First-principles data

Q: What does GFN1-xTB (tight binding) give for In4Al3NP6 in R3m?
A: The V/N is 23.0 Å³/atom.